{"formula": "AlRh", "sg": "Pm3̄m, cubic", "case": "vacancy-mediated manganese diffusion, on the Rh sublattice, in a pair with one Rh vacancy", "xc": "DFT-r2SCAN", "remark": "this method missed its lab check; an upper bound", "activation energy of diffusion at a fixed vacancy concentration [eV]": 3.48}
{"formula": "SiC", "sg": "P63mc", "case": "P on Si's site at the threading edge (a-type) dislocation, 4H polytype, Burgers vector 1/3⟨11-20⟩, line along [0001], glide plane (1-100), lowest core structure found, one defect per 10.1 Å of line", "xc": "DFT-r2SCAN", "remark": "this method missed its lab check in Si; may not be converged with the cell's size; a better reconstructed core would probably bind less", "defect–dislocation binding energy at EF = EV + 0.69 eV, positive for attraction [eV]": 1.08, "defect–dislocation binding energy at EF = EV + 1.38 eV, positive for attraction [eV]": 1.60}
{"formula": "TaCl5 adsorbed on aminated monoclinic HfO2(001), with 3.8 bridging NH2 and 3.8 bridging OH per nm²", "case": "coverage 0.95 per nm², intact", "xc": "RPBE-D3//r²SCAN+rVV10", "remark": "not checked against measurements; partly dissociated, with a bond stretched by over 18%; the surface is metastable, as it has a lower form", "adsorption energy (negative if bound) [eV]": -1.39}
{"formula": "a-InZnO (In:Zn = 1:3)", "case": "O atom (neighbours Zn at 1.91 Å (which has 4 O), Zn at 1.92 Å (4 O), In at 2.09 Å (6 O)), quenched structure 6, no defects", "xc": "HSE06 ΔSCF on r²SCAN geometries", "remark": "not checked against measurements; a learned potential made the glass", "oxygen 1s core-level binding energy minus its mean value in the film without defects [eV]": -0.27}
{"formula": "β-Si₃N₄(0001) with surface group densities of 6.0 nm⁻² for NH₂ and 6.0 nm⁻² for NH", "case": "etch step (*N)2(*NH)SiH + HF(g) + H2O(g) → (*N)2(*NH)SiF + H2(g) + H2O(g) (HF replacing H, with H2O as the proton's relay), 1.50 nm² slab model", "xc": "rev-vdW-DF2//r²SCAN+rVV10", "remark": "r2SCAN+rVV10 missed its lab check on barriers; a higher saddle may lie on the way", "activation barrier relative to the adsorbed reactants [eV]": 1.95}
{"formula": "short-circuited Mo(110)/Pca2_1-Hf₀.₅Zr₀.₅O₂(001)/Mo(110) heterostructure", "case": "film 8 cation planes thick, ordered alloying, bcc Mo at the film's in-plane lattice constant, sharp monodomain, cubic fluorite reference for P, Ru monolayer substituting the top electrode's film-side first plane, polarization pointing from the bottom interface toward the top", "xc": "LDA on r²SCAN+rVV10 geometries", "remark": "the same calculation in HSE06 missed its lab check; an electrode reconstructed", "electron Schottky barrier height with polarization pointing away from the interface [eV]": 1.40, "n-type Schottky barrier with polarisation pointing towards the interface [eV]": 2.23, "p-type Schottky barrier with polarisation pointing away from the interface [eV]": 2.61, "p-type Schottky barrier with polarisation pointing towards the interface [eV]": 1.78}
{"formula": "Si-CH₃-terminated α-cristobalite SiO₂(101) at 4.9 groups nm⁻²", "case": "etch step (*O)3Si(CH3) + HF(g) + HF(g) → (*O)2SiF(CH3) + *OH + HF(g) (HF breaking the Si-O back bond, with a second HF as the proton's relay), 1.63 nm² slab model", "xc": "r²SCAN+rVV10", "remark": "the saddle covers only a later part of the step", "Si-F distance at the transition state (a bond that the reaction forms) [Å]": 1.67, "F-H distance at the transition state (a bond that the reaction forms) [Å]": 0.95, "O-H distance at the transition state (a bond that the reaction forms) [Å]": 0.97, "transition-state F-H bond length, shorter of the two bonds broken [Å]": 1.59, "F-H distance at the TS (longer of the two bonds cleaved) [Å]": 1.83, "scissile Si–O bond length in the transition structure [Å]": 2.39}
{"formula": "Re", "sg": "P63/mmc", "xc": "DFT-r2SCAN", "remark": "not checked against measurements", "area-normalised bulk conductance in the ballistic limit ([12̄10] direction, 300 K) [×10¹⁵ S/m²]": 1.11}
{"formula": "Si–Si bond scission in SiF₃-SiH₃ (Si cluster model) by aqueous F⁻ in the presence of NH₄⁺", "case": "3 additional explicit water molecules, 1 M preassociated etchant, associative pathway", "xc": "PBE0-D3(BJ)/SMD//B3LYP-D4", "remark": "this method missed its lab check; no saddle was found, so a constrained structure stands in for it", "Gibbs energy of activation Δ‡G for TS1 measured from the isolated reactants (formation of the Si-F bond, 25 °C) [kJ/mol]": 31.3}
{"formula": "vitreous Zr₂Al₂O₇", "case": "one H2 molecule, at one cell's bottleneck, in a ring of 3 Al, 2 Zr and 5 O atoms, centred 1.17 Å from the nearest atom of the undisturbed glass, closest contact H to O 1.74 Å", "xc": "transition-state theory on r²SCAN+rVV10", "remark": "not checked against measurements; a learned potential made the glass; bonds of the glass change; for the intact gas, which may also react with the glass; a lower path may be missing; uncertain by an order of magnitude or more; a real film may be far more permeable", "log10 of that cell's dilute-gas permeability in mol/(m s Pa) at 25 °C": -52.9, "log10 of that cell's dilute-gas permeability in mol/(m s Pa) at 200 °C": -38.4, "log10 of that cell's dilute-gas permeability in mol/(m s Pa) at 400 °C": -31.1}
{"formula": "a-GaZnO (Ga:Zn = 2:1)", "case": "O atom (bonded to 2 Ga and 1 Zn; 3.10 Å from the defect) at an O vacancy holding one H (charge +1; as H on metal; the missing O was bonded to 2 Ga and 2 Zn; nearest metals Ga at 2.2 Å, Zn at 2.4 Å, Ga at 2.4 Å, Zn at 2.6 Å and Ga at 3.5 Å)", "xc": "DFT-r2SCAN", "remark": "such values missed their lab check; a learned potential made the glass", "nuclear quadrupole coupling constant C_Q of ¹⁷O [MHz]": 4.79, "EFG asymmetry parameter η": 0.41}
{"formula": "the reaction SiF2N(CH3)2* → SiFN(CH3)2* + F* on Si/Ti-terminated Ti5Si3(0001)", "xc": "r²SCAN+rVV10//rev-vdW-DF2", "remark": "not checked against measurements; run without spin, with rev-vdW-DF2's change with spin added; the program warned about an electronic state", "energy of reaction with all species adsorbed separately [eV]": -0.91}
{"formula": "substitutionally Ce-doped MgZnO₂ (Pmc21, 6.25% of Mg sites, 1.3×10²¹ cm⁻³)", "case": "non-SOC calculation, ordered alloy host at its undoped r2SCAN lattice constants, periodic neutral impurity array", "xc": "TASK on r²SCAN geometries", "remark": "the same calculation in HSE06 missed its lab check", "Fermi level position above the VBM [eV]": 4.681, "optical band gap widening [eV]": 0.911}
{"formula": "F/H-terminated GaN(101̄0) (one F per surface Ga, one H per surface N)", "case": "etch step *Ga + *NH2 + HF(g) → *Ga-F + NH3(g) (HF turning NH2 into NH3; once the site has reacted with 1 HF), 0.99 nm² slab model", "xc": "r²SCAN+rVV10", "outward dipole difference per cell, μ_final − μ_initial, between the surfaces after and before the step, with any gaseous product desorbed [e Å]": 0.02}
{"formula": "rhodium (100) surface with adsorbed NH", "case": "lateral cell area: 1.16 nm²", "xc": "rev-vdW-DF2", "remark": "the surface itself rearranges; lies above a mixture of thinner and denser layers in rev-vdW-DF2", "φ (coverage 10.3 nm⁻²) [eV]": 3.08, "average Bader charge per adsorbate at a coverage of 10.3 nm⁻² [e]": -0.56}
{"formula": "Si dangling bond back-bonded to one Ge, one O and one Si near the interface of HfO₂/SiO₂ on Si₀.₇₅Ge₀.₂₅(001) pseudomorphically strained to Si", "case": "0.6 Å into the Si0.75Ge0.25 from interface 1, the upper (001) face of Si0.75Ge0.25 against SiO2, total charge 0, reaction: Si-H + H2S → Si-SH + H2", "xc": "r²SCAN + harmonic transition-state theory", "remark": "one path at one site in one model; an end point may not be fully relaxed; the products have a lower arrangement; only H's modes are counted; no tunnelling; not checked against measurements", "deuterium kinetic isotope effect (kH/kD) for the backward reaction at 125 °C": 2.0, "deuterium kinetic isotope effect (kH/kD) for the backward reaction at 400 °C": 2.0}
{"formula": "bare iridium (111) substrate", "case": "band of the rock of CH3 bonded to Ir (2 modes per cell) at the reacting site after the step SiMe3* → SiMe2* + Me* (earlier: SiMe3(NMe2) dissociates at its bond to NMe2), A_cell = 1.0 nm²", "xc": "DFT-PBEsol", "remark": "not checked against measurements; the product may have lower forms", "IIR per cell (E ⊥ surface) [km/mol]": 0.2}
{"formula": "Ru", "sg": "P63/mmc", "case": "randomly placed Ga atoms on Ru sites, 12.0 per 100 lattice sites", "xc": "DFT-PBEsol", "DOS at EF [states/(eV atom)]": 0.85}
{"formula": "rutile O₂Sn", "case": "vanadium-on-tin substitution, charge 0, spin 1/2, about D2h symmetry, nucleus: O with 3 Sn at 2.05 to 2.06 Å, 3.63 Å from the atom with the most spin, mean of 4 alike", "xc": "DFT-HSE06", "isotropic ¹⁷O HFCC [MHz]": -0.71, "anisotropic part b of the ¹⁷O hyperfine interaction (A∥ = a_iso + 2b) [MHz]": -0.21, "¹⁷O NQCC [MHz]": 6.74, "EFG asymmetry parameter η": 0.13, "net spin within the atom's Voronoi cell [electrons]": 0.000}
{"formula": "aqueous Si(NH₂)₃-NHBH₂ + HF reaction (Si–N cleavage, SiBN cluster model)", "case": "microsolvated by 3 extra waters, 1 mol/L etchant, associative route", "xc": "DLPNO-CCSD(T)/CBS//B3LYP-D4 plus ωB97M-V/SMD solvation", "remark": "this method missed its lab check; probably overstates the barrier, as another protonated group would leave first; ωB97M-V's Si-N barriers are far below those from measured etch rates", "Δ‡G at 25 °C (greatest increase from the reactants or any preceding local minimum) [kJ/mol]": 99.3}
{"formula": "amorphous InGaZnO4", "case": "Zn atom (bonded to 5 O; 3.39 Å from the defect) at an O vacancy (charge +2; the missing O was bonded to 1 In and 2 Zn; nearest metals Zn at 2.0 Å, In at 2.2 Å, Zn at 2.4 Å, Ga at 2.7 Å and Ga at 2.7 Å)", "xc": "DFT-r2SCAN", "remark": "not checked against measurements; a learned potential made the glass; without the cell's charged background, about 0.2 eV higher per unit of positive charge; with the core hole its sign may differ", "initial-state zinc 1s core-electron binding energy minus its mean value in the film without defects [eV]": -0.13, "initial-state Zn 1s core-level binding energy shift relative to the same atom in the defect-free structure [eV]": -0.16}
{"formula": "amorphous 3:1:1 indium-gallium-zinc oxide", "case": "Zn atom (bonded to 4 O; 2.51 Å from the defect) at an O vacancy (charge 0; the missing O was bonded to 2 In and 2 Zn; nearest metals In at 1.6 Å, In at 1.8 Å, Zn at 2.3 Å, Zn at 2.5 Å and Zn at 3.2 Å)", "xc": "DFT-r2SCAN", "remark": "not checked against measurements; a learned potential made the glass; includes a lasting rearrangement of the glass; with the core hole its sign may differ", "initial-state zinc 1s core-electron binding energy minus its mean value in the film without defects [eV]": 0.29, "initial-state Zn 1s core-level binding energy shift relative to the same atom in the defect-free structure [eV]": 0.52}
{"formula": "zincblende BP", "case": "hydrogen-on-phosphorus substitution, -1 charge state, spin 1/2, H relaxed off-center", "xc": "DFT-HSE06", "remark": "from a small supercell, whose images affect the defect strongly", "on-site IFC of H (softest axis) [eV/Å²]": 2.4, "on-site IFC of H (intermediate axis) [eV/Å²]": 2.8, "on-site IFC of H (stiffest axis) [eV/Å²]": 22.5}
{"formula": "vitreous Al₃O₃N", "case": "reaction Al-N + NH3 → Al-NH2 + H-N of one molecule with one Al-N bond, at one 1.88 Å bond picked for a low transition state and for a low product, with the attacked Al bonded to 4 O and 1 N, and the leaving N to 4 Al at angles of 89°, 109° and 110° to the bond", "xc": "PBE0-D3(BJ) on r²SCAN+rVV10 geometries", "remark": "barely checked against measurements; a learned potential made the glass; other bonds change too; probably about 0.2 eV too low, to judge by coupled cluster on molecules; the search is unsure in glasses with a metal; includes the molecule's move from another atom, where it may react more easily; the attacked bond doesn't fully break", "E_act with respect to the molecule's most favorable state next to the bond [eV]": 0.94}